HSE gives substitutional zirconium on the aluminum site neighboring substitutional hafnium on the aluminum site in α-Al2O3 in R-3c (in its lowest form at each charge) (remark: not checked against measurements) a ΔEf (q = 0) at a hydrostatic volume change ΔV/V0 = -1.5% of 553 meV, a ΔEf (q = 0) at a hydrostatic volume change ΔV/V0 = +1.5% of -534 meV, a change in defect formation energy at -2% biaxial strain in the (001) plane for charge state 0 of 1448 meV, a change in defect formation energy at +2% biaxial strain in the (001) plane for charge state 0 of -1380 meV, a strain-induced shift in formation energy for the lowest-energy defect orientation, uniaxial stress along [100], -1% strain, q = 0 of 248 meV and a strain-induced shift in formation energy for the lowest-energy defect orientation, uniaxial stress along [100], +1% strain, q = 0 of -247 meV.